Simulation summary

With r²SCAN, we obtain for an Au atom occupying a Ga lattice site (AuGa) in wurtzite GaN (P6_3mc) (spin magnetic moments of 3 and 2 μB in charge states +1 and 0, respectively) (remark: such energies were too low in their lab check) a vertical photoluminescence energy for electron capture at charge +1 of 1.52 eV, an optical ionization energy (vertical) for electron detrapping from charge 0 of 2.31 eV, a vertical emission energy for recombination of a valence band hole with the defect in charge state 0 of 0.06 eV and a vertical hole photoionization energy of the defect in charge state +1 of 0.85 eV.

Calculations on the reaction Hf(MeCp)2Me(OMe) → Hf(MeCp)2(OMe)* + Me* (Hf(MeCp)2Me(OMe) = methoxo(methyl)bis(methylcyclopentadienyl)hafnium) at a full inhibitor layer of trimethoxy(propyl)silane (bound by Si(nPr)(OMe)3 → SiC5H13O2* + CH2O* + ½ H2; 2.0 per nm²), less one molecule per cell, on bare W(110) (1.48 nm² cell, gas at 10 Pa) with transition-state theory on rev-vdW-DF2//r2SCAN+rVV10 (remark: not checked against measurements; from a constrained structure, not a true saddle; the reference layer relaxed to a lower form; with estimated vibrations) yield an E_a(from adsorbed state, 250 °C) in the Arrhenius rate law of 0.61 eV, a log10(k/s⁻¹) from the adsorbed state at 250 °C of 7.2 and a lg(r_f / s⁻¹) per site, reverse reaction excluded, T = 250 °C of 4.1.

Calculations on a supported Au_5 cluster on a single layer of WS2 (most stable 3D or vertical isomer) with r2SCAN+rVV10 yield a min. d(Au–Au), intracluster of 2.63 Å, a nearest-neighbor distance to a surface S atom of 2.34 Å, a Σq_Bader over the cluster atoms of 0.01 e, a cluster net spin magnetic moment from Hirshfeld analysis of 0.7 μB and a cluster–support adhesion energy, E_adh (gas-phase cluster fixed in the adsorbed geometry as reference, positive for binding) of 2.21 eV.

With RPBE on r2SCAN+rVV10 geometries, we obtain for one Ag atom on free-standing graphene with a divacancy (remark: not checked against measurements; leaving the opening costs more) a penetration barrier through the sheet from the most stable site of 1.43 eV.

With HSE06 on r2SCAN geometries, we obtain for a Zn atom (bonded to 4 O; 2.87 Å from the defect) at an O vacancy holding one H (charge +1; as H on metal; the missing O was bonded to 2 In and 1 Zn; nearest metals In at 2.1 Å, Zn at 2.5 Å, In at 2.6 Å, Zn at 2.9 Å and Zn at 3.7 Å) in low-density a-InGaZnO4 model with ρ = 4.75 g·cm⁻³ (remark: such values missed their lab check; a learned potential made the glass) a QCC C_Q for Zn-67 of 38.4 MHz.

With CCSD(T)//ωB97X-D3(BJ), we obtain for the gas-phase ion-pair formation e⁻ + Et2O → CH3CH2OCH2⁺ + CH3⁻ + e⁻ (parent molecule: diethyl ether) (remark: not checked against measurements) a thermochemical reaction threshold ΔE(0 K) of 10.37 eV.

With r2SCAN with HSE06 band edges, we obtain for Gd on Y's site in rhombohedral YOF (R-3m) (in the growth that favours it most, with chemical potentials relative to the elements of 0 eV for Gd and -0.2 eV for Y) (remark: the guest's 4f shell is frozen; not checked against measurements) a defect formation energy at the valence band maximum (q = 0) of 0.03 eV, a defect formation energy at the valence band maximum (q = -1) of 6.23 eV, a defect formation energy at the valence band maximum (q = -2) of 12.54 eV and a formation energy for E_F in the middle of the band gap of 0.03 eV.

Calculations on Cl loss from GeCl3(OAc)⁺ to give GeCl2(OAc)⁺ in the gas phase with ωB97M-V//ωB97X-D3(BJ) (remark: not checked against measurements) yield a dissociation energy D_0 of 0.83 eV.

With ωB97X-D3(BJ), we obtain for gaseous RuS2⁻ (quartet, anion of: ruthenium disulfide) (remark: a ground state's spin is unsure) a net Hirshfeld charge on the Ru atom of 0.07 e, a charge on each sulfur atom by Hirshfeld partitioning of -0.54 e, a Hirshfeld spin population ρ_spin(Ru) of 2.31 and a Hirshfeld N_α − N_β for each S atom of 0.35.

With ωB97X-D3(BJ), we obtain for the product complex of the gas-phase protolysis Ti(N(CH3)2)4 + CH3OH → Ti(N(CH3)2)3(CH3O) + HN(CH3)2 (singlet spin state) a r(H–N) for the bond made in the reaction of 1.01 Å and a Mayer bond order for the hydrogen–nitrogen bond established in the course of the reaction of 0.94.

Calculations on the gas-phase reaction GeMe3(OSiH3) → GeMe2(OSiH3) + Me with a collision-limit estimate on CCSD(T)//PBE0-D3(BJ) (remark: not checked against measurements) yield a log10 of the upper-bound first-order rate constant (s⁻¹) in the high-pressure limit at 200 °C of -19.2, a log10 of the upper-bound first-order rate constant (s⁻¹) in the high-pressure limit at 300 °C of -12.6 and a log10 of the upper-bound first-order rate constant (s⁻¹) in the high-pressure limit at 400 °C of -8.0.

Calculations on the reaction NH2* + BuSH → SBu* + NH3 (BuSH = butanethiol) on α-cristobalite SiO2(101) with 4.9 NH2 per nm² (1.63 nm² cell) with ωB97M-V//r2SCAN+rVV10 with a CCSD(T) cluster correction (remark: r2SCAN+rVV10 missed its lab check on barriers; a higher saddle may lie on the way; the slab has a lower form; the surface is metastable, as it has a lower form) yield an E_TS − E(separated reactants) of 0.49 eV.

With r²SCAN, we obtain for slip by [010] on (101) in TiSi2 (Fddd) (slip between adjacent atomic layers 1.04 Å apart, cell setting with b < a < c) (remark: not checked against measurements) a γ_usf with in-plane atomic positions held fixed and relaxation along the plane normal of 2646 mJ/m², a fractional slip displacement at the energy maximum, relaxed only along the plane normal of 0.5 and a peak restoring shear stress from the GSFE curve, normal-only relaxation of 27.61 GPa.

Calculations on a supported Mo_3 cluster on a single layer of MoS2 (minimum-energy configuration found, non-reacted with the surface) with GGA-PBEsol (remark: the same calculation in r2SCAN+rVV10 missed its lab check; the flat form isn't level) yield a binding energy per atom relative to isolated adatoms (positive = bound) of 1.75 eV, an energy per metal atom referenced to the bulk phase of the metal of 3.39 eV and an energy released per atom on forming the adsorbed cluster from free gas-phase atoms (positive if exothermic) of 3.73 eV.

With binary-encounter-Bethe (BEB) theory on Hartree-Fock orbitals with an ωB97M-V threshold, we obtain for gaseous CrO2(OH)2 (name: dihydroxodioxochromium) (remark: not checked against measurements; its ionization threshold is unsure; Hartree-Fock's electronic state may differ from DFT's) a total ionisation cross section σ_ion for 100 eV electrons of 8.45 Å², a total ionisation cross section σ_ion for 200 eV electrons of 7.60 Å², a total ionisation cross section σ_ion for 500 eV electrons of 4.94 Å² and a total ionisation cross section σ_ion for 1000 eV electrons of 3.13 Å².

Calculations on C on O's site in a stack of orthorhombic Hf0.5Zr0.5O2 between TiN(111) electrodes with 5.6 more O per nm² (1.4 Å from the electrode's outer plane at interface 1, at a site bonded to 2 Hf + 3 Ti, 6.3×10¹³ per cm²) with GGA-PBEsol (remark: one site in one model; the oxide holds a little charge at the Fermi level; only its sign was checked against measurements) yield an electron injection barrier shift (positive = EWF increase) of 0.11 eV.

With RPBE//rev-vdW-DF2, we obtain for the reaction Hhfac* → hfac* + H* on Ir(111) (Hhfac: hexafluoroacetylacetone (enol), hfac: hexafluoroacetylacetonate) a transition-state energy referenced to the vapor-phase reactant of 0.98 eV.

Calculations on the gas-phase dissociative electron attachment e⁻ + GeCl2(NMe2)2 → GeCl2(NMe2) + NMe2⁻ with PBE0-D3(BJ)//ωB97X-D3(BJ) (remark: not checked against measurements) yield a thermochemical reaction threshold ΔE(0 K) of 2.41 eV.

With HSE06 at r2SCAN's lattice, we obtain for the Ga-O pair (Ga_In–O_i) in bixbyite In2O3 (charge state +2, C1 symmetry) an interatomic distance d_O–O from the defect O, averaged over 2 adjacent O atoms of 1.409 Å.

Calculations on a t-ZrO2 (110) slab in vacuum (P42/nmc, 6 cation layers) (indexed using lattice parameters 3.6, 3.6 and 5.2 Å, applied biaxial strain of -3%, nothing adsorbed) with r2SCAN+rVV10 (remark: not checked against measurements) yield a tension-positive in-plane stress of the strain-matched bulk in the direction of the 4.93 Å cell edge of -17.39 GPa, a bulk in-plane stress normal to the 4.93 Å cell axis at the film's strain (negative if compressive) of -13.60 GPa and a magnitude of σ_xy in the identically strained bulk (x along the 4.93 Å cell edge, y in-plane) of 0.00 GPa.

With GGA-PBEsol, we obtain for a periodic stack of TiO2 and ZrO2 (100) layers sharing one rutile lattice (1/3 cation-plane sequence, zero-stress P2 structure, undistorted rutile reference frame) (remark: not checked against measurements; undoped rutile TiO2 comes out much too soft) an average polar displacement of Ti along a of 0.000 Å, an average polar displacement of Ti along b of 0.000 Å and a mean Ti polar displacement ⟨u_c⟩ of 0.293 Å.

Calculations on the O-O pair (O_i–O_i) in monoclinic HfO2 (P2_1/c) (charge +1, spin 1/2, about C1 symmetry, nucleus: O with 3 Hf at 2.07 to 2.13 Å and 1 O at 2.20 Å, 2.2 Å from the atom with the most spin) with HSE yield a p contribution to the site's PAW-sphere spin magnetisation of 0.156 electrons.

With r2SCAN-D4/SMD//B3LYP-D4, we obtain for the Ge-Si bond-breaking step in wet etching of SiGe (modeled by the GeH2(SiH3)-SiH3 cluster) by liquid water (direct mechanism in pure water, no adduct, 3 extra explicit H2O) (remark: this method missed its lab check) a G(reactant complex) − G(separated reactants) at 25 °C of 21.6 kJ mol⁻¹, a G(TS1) − G(separated reactants) for Ge-O formation and Ge-Si cleavage at 25 °C of 197.2 kJ mol⁻¹, a Gibbs free energy change from the separated reactants to the bond-cleaved intermediate bearing a new group on the central atom at 25 °C of 181.1 kJ mol⁻¹ and a free energy of the product complex with respect to the isolated reactants at 25 °C of 31.7 kJ mol⁻¹.

With HSE, we obtain for interstitial Ta in β-Si3N4 (P63/m) (remark: a lower state may be missing; this method missed its lab check on levels) a spectral width of the emission at T = 300 K (h⁺ capture, initial q = +1) of 0.57 eV.